crystal & case & method & remark & lower limit of log10 of the uptake rate on Cu(111) over that on hydroxylated cristobalite (150 °C) & lower limit of log10 of the uptake rate on Cu(111) over that on hydroxylated cristobalite (250 °C) & lower limit of log10 of the uptake rate on Cu(111) over that on hydroxylated cristobalite (350 °C) & upper limit of log10 of the uptake rate on Cu(111) over that on hydroxylated cristobalite (150 °C) & upper limit of log10 of the uptake rate on Cu(111) over that on hydroxylated cristobalite (250 °C) & upper limit of log10 of the uptake rate on Cu(111) over that on hydroxylated cristobalite (350 °C) \\
\hline
bare Cu(111) versus α-cristobalite SiO2(101) with 4.9 single silanols per nm² & initial uptake of HfCl4 with no inhibitor, precursor pressure of 10 Pa & transition-state theory on rev-vdW-DF2//r2SCAN+rVV10 (no better than guessing on published processes) & this method missed its lab check on sticking probabilities; first steps on ideal surfaces, not a film's selectivity; the limits are for a further step that takes 1 s or no time; this approach missed its lab check on selectivity; uptake on hydroxylated cristobalite may be too high & -8.8 & -10.2 & -10.9 & 0.0 & 0.0 & 0.1 \\